Within r2SCAN+rVV10, the reaction [CHO2]* + Ru(tmm)(CO)3 → [CHO2]Ru(tmm)(CO)2* + CO (Ru(tmm)(CO)3 = tricarbonyl(trimethylenemethane)ruthenium) at a full inhibitor layer of HCOOH (bound by HCOOH + NH2* → CHO2* + NH3; 4.3 per nm²), less one molecule per cell, on amorphous Si3N4 surface with 4.3 NH2 nm⁻² and 4.3 NH nm⁻² (slab cell with a surface area of 1.16 nm²) (remark: not checked against measurements; its edge-sharing tetrahedra may be unusually reactive; one patch of a glass that a learned potential made; the slab has a lower form) is found to have a transition-state energy (relative to the separated reactants) of 1.00 eV, an activation barrier (from the adsorbed state) of 1.67 eV, a reaction energy (from the separated reactants to the adsorbed products) of 0.50 eV and a reaction energy (from the separated reactants to the separated products) of 0.73 eV.
Within r2SCAN+rVV10, the reaction Ru(tmm)(CO)3 → C7H5O3Ru* + H* (by C-H scission; Ru(tmm)(CO)3 = tricarbonyl(trimethylenemethane)ruthenium) at a full inhibitor layer of (dimethylamino)trimethylsilane (bound by SiMe3(NMe2) → SiC5H14N* + ½ H2; 2.0 per nm²), less one molecule per cell, on W (110), bare (slab cell with a surface area of 1.48 nm²) (remark: not checked against measurements) is found to have a transition-state energy (relative to the separated reactants) of -4.91 eV, an activation barrier (from the adsorbed state) of 0.28 eV, a shift of the transition-state energy by the inhibitor (inhibited less uninhibited surface, each at its best site) of 0.87 eV and a reaction energy (from the separated reactants to the adsorbed products) of -5.96 eV.
The reaction [C4H10O3Si]H* + Ru(EtCp)2 → [C4H10O3Si]Ru(EtCp)* + EtCpH (Ru(EtCp)2 = bis(ethylcyclopentadienyl)ruthenium) at a full inhibitor layer of butyltrihydroxysilane (bound by Si(nBu)(OH)3 → SiC4H11O3* + H*; 2.8 per nm²) on methylated amorphous SiO2 with 2.8 Si-CH3/nm² and 1.4 OH/nm² (model of SiOCH) (slab cell with a surface area of 1.45 nm²) was studied in HSE06-D3(BJ)//r2SCAN+rVV10 (remark: not checked against measurements; one patch of a glass that a learned potential made; the slab may have a lower form), where its transition-state energy (relative to the separated reactants) equals 1.87 eV, its activation barrier (from the adsorbed state) equals 2.69 eV, its reaction energy (from the separated reactants to the adsorbed products) equals 0.90 eV and its reaction energy (from the separated reactants to the separated products) equals 2.30 eV.
Within optB88-vdW//r2SCAN+rVV10, the reaction HfCl4 → HfCl3* + Cl* at a full inhibitor layer of 1-octanethiol (bound by OctSH → C8H17S* + ½ H2; 6.1 per nm²) on Cu (111), bare (slab cell with a surface area of 1.48 nm²) (remark: not checked against measurements; from a constrained structure, not a true saddle; the inhibitors move aside, over an unknown barrier) is found to have a transition-state energy (relative to the separated reactants) of 3.28 eV, an activation barrier (from the adsorbed state) of 3.74 eV and a shift of the transition-state energy by the inhibitor (inhibited less uninhibited surface, each at its best site) of 3.99 eV.
Within r2SCAN+rVV10, the reaction Ru(tmm)(CO)3 → Ru(tmm)(CO)2* + CO (Ru(tmm)(CO)3 = tricarbonyl(trimethylenemethane)ruthenium) at a full inhibitor layer of aniline (bound by aniline + OH* → C6H6N* + H2O; 4.5 per nm²), less one molecule per cell, on amorphous Al2O3 with 7.2 OH/nm² (slab cell with a surface area of 1.11 nm²) (remark: not checked against measurements; from a constrained structure, not a true saddle; one patch of a glass that a learned potential made; the slab has a lower form) is found to have a transition-state energy (relative to the separated reactants) of 3.19 eV, an activation barrier (from the adsorbed state) of 3.71 eV and a shift of the transition-state energy by the inhibitor (inhibited less uninhibited surface, each at its best site) of 2.40 eV.
The reaction [C5H4N]* + Ru(EtCp)2 → EtCp* + [C5H4N]Ru(EtCp)* (Ru(EtCp)2 = bis(ethylcyclopentadienyl)ruthenium) at a full inhibitor layer of pyridine (bound by pyridine → C5H4N* + ½ H2; 4.5 per nm²) on bare TiN(100) (1.78 nm² cell) was studied in optB88-vdW//r2SCAN+rVV10 (remark: not checked against measurements; from a constrained structure, not a true saddle), where its transition-state energy (relative to the separated reactants) equals 7.61 eV and its activation barrier (from the adsorbed state) equals 8.47 eV.
The reaction Ru(C6H6)(chd) → C12H13Ru* + H* (by C-H scission; Ru(C6H6)(chd) = (benzene)(1,3-cyclohexadiene)ruthenium) at a full inhibitor layer of bis(dimethylamino)dimethylsilane (bound by SiMe2(NMe2)2 → SiC6H17N2* + ½ H2; 1.9 per nm²), less one molecule per cell, on Ru (0001), bare (slab cell with a surface area of 1.57 nm²) was studied in rev-vdW-DF2//r2SCAN+rVV10 (remark: not checked against measurements; a higher saddle may lie on the way), where its transition-state energy (relative to the separated reactants) equals -1.43 eV, its activation barrier (from the adsorbed state) equals 0.20 eV and its shift of the transition-state energy by the inhibitor (inhibited less uninhibited surface, each at its best site) equals 1.19 eV.
The reaction [C4H12NSi]* + Ru(tmm)(CO)3 → [C4H12NSi]Ru(tmm)(CO)2* + CO (Ru(tmm)(CO)3 = tricarbonyl(trimethylenemethane)ruthenium) at a full inhibitor layer of bis(dimethylamino)dimethylsilane (bound by SiMe2(NMe2)2 + H* → SiC4H12N* + C2H7N; 1.4 per nm²) on Cu2O(100) with 5.6 bridging OH per nm² (a model of copper's native oxide) (1.43 nm² cell) was studied in HSE06-D3(BJ)//r2SCAN+rVV10 (remark: not checked against measurements; an unconfirmed saddle), where its transition-state energy (relative to the separated reactants) equals 1.56 eV and its activation barrier (from the adsorbed state) equals 2.26 eV.
Within optB88-vdW//r2SCAN+rVV10, the reaction Mo(NtBu)2(NMe2)2 → Mo(NtBu)2(NMe2)* + NMe2* (Mo(NtBu)2(NMe2)2 = bis(tert-butylimido)bis(dimethylamido)molybdenum) at a full inhibitor layer of ethanol (bound by EtOH → C2H5O* + ½ H2; 5.9 per nm²), less one molecule per cell, on Mo (110), bare (slab cell with a surface area of 1.54 nm²) (remark: not checked against measurements; a lower path may exist; from a constrained structure, not a true saddle; the inhibitors move aside, over an unknown barrier; the reference layer relaxed to a lower form) is found to have a transition-state energy (relative to the separated reactants) of 1.53 eV, an activation barrier (from the adsorbed state) of 2.50 eV and a shift of the transition-state energy by the inhibitor (inhibited less uninhibited surface, each at its best site) of 5.55 eV.
Within PBE0-D3(BJ) on r2SCAN+rVV10 geometries, the reaction Si-CH3 + HF → Si-F + CH4 of one molecule with one Si-CH3 bond in porous organosilicate glass (SiCOH) with two methyl groups to three Si (modelled as Si27C18O45H54) (at one 1.83 Å bond picked as typical, with the attacked Si bonded to 3 O and 1 C, and the leaving C to 3 H and 1 Si at angles of 110°, 110° and 112° to the bond) (remark: barely checked against measurements; the glass is a bond-switching model; probably about 0.2 eV too low, to judge by coupled cluster on molecules) is found to have a transition-state energy (relative to the free gas and the empty glass) of 1.59 eV and an activation barrier (from the molecule's lowest state beside the bond) of 1.98 eV.
The reaction O-H* + Hf(MeCp)2Me(OMe) → O-Hf(MeCp)2Me* + MeOH (Hf(MeCp)2Me(OMe) = methoxo(methyl)bis(methylcyclopentadienyl)hafnium) at a full inhibitor layer of butylphosphonic acid (bound by BuPO3H2 + OH* → PC4H10O3* + H2O; 3.3 per nm²), less one molecule per cell, on amorphous HfO2 with 6.7 OH/nm² (slab cell with a surface area of 1.19 nm²) was studied in ωB97M-V//r2SCAN+rVV10 (remark: not checked against measurements; from a constrained structure, not a true saddle; one patch of a glass that a learned potential made), where its transition-state energy (relative to the separated reactants) equals -0.36 eV, its activation barrier (from the adsorbed state) equals 0.89 eV and its shift of the transition-state energy by the inhibitor (inhibited less uninhibited surface, each at its best site) equals 0.39 eV.